With PBEsol, we obtain for Si: the Si(001) surface with 4 Cl added and 2 Si removed, structure 3bce2b a net change in energy since the start of -0.29 eV.